First-principles data

PBEsol ΔSCF on r2SCAN geometries predicts that Sn on Ga's site next to a vacancy of Ga in zinc-blende GaAs (F-43m) (charge -2, atom: Sn with 4 As at 2.59 to 2.63 Å, part of the defect) (remark: such values missed their lab check, which had only other elements; one k-point can split like atoms by about 0.3 eV) has a Sn 3d BE shift referenced to the tin-on-gallium defect with charge +1 of -0.79 eV. HSE06 ΔSCF on r2SCAN geometries gives a Sn substitutional on Ga paired with the Ga vacancy in α-GaN (charge -2, atom: Sn with 4 N at 1.96 to 2.13 Å, part of the defect) (remark: such values missed their lab check, which had only other elements) a Sn 3d BE shift referenced to the tin-on-gallium defect with charge +1 of -1.42 eV. HSE06 ΔSCF on r2SCAN geometries predicts that substitutional C paired with substitutional Sn in α-Ge (at the measured lattice, charge 0, atom: Sn with 1 C at 2.27 Å and 3 Ge at 2.62 Å, part of the defect) (remark: such values missed their lab check, which had only other elements; one k-point can split like atoms by about 0.3 eV) has a Sn 3d BE shift referenced to the tin-on-germanium defect with charge 0 of 0.31 eV. PBEsol ΔSCF on r2SCAN geometries predicts that Sn on Ge's site next to interstitial F in zinc-blende SiGe (F-43m) (an ordered alloy, charge -1, atom: Sn with 4 Si at 2.55 to 2.63 Å, part of the defect) (remark: such values missed their lab check, which had only other elements; the reference defect: metastable, as the same atoms form a lower defect; one k-point can split like atoms by about 0.3 eV) has a Sn 3d BE shift referenced to the tin-on-germanium defect with charge 0 of -0.53 eV.